Computed values

We ran rev-vdW-DF2 on the reaction Cu(CH3)* + H* → Cu* + CH4* on Al/Cu-terminated θ-CuAl2(101) and found that its Cu-C distance in the transition state (breaking bond) is 2.09 Å, its C-H distance in the transition state (forming bond) is 1.77 Å, its magnitude of the transition state's imaginary frequency (rigid slab) is 834 cm-1, its net Bader charge on the adsorbate in the transition state is -0.87 e and its zero-point correction to the forward barrier is -0.03 eV.